DFT results

[GW (G₀W₀@LDA)] Be2CaN2 (P-3m1, no. 164): computed direct band gap = 4.720 eV
[LAK] MoHfNa2O6 (R3, no. 146): computed energy gap = 2.33 eV
[DFT-LDA] LiCrNbO4 (Imma) (remark: doubtful): electronic DOS in a window of about ±0.4 eV centered on the Fermi energy = 0.254 states/eV per atom, spin polarisation near the Fermi level = -35.88 %
[optB88-vdW] ordered Ge1.5Si1.5N4 (P-6, no. 174): computed energy gap = 3.04 eV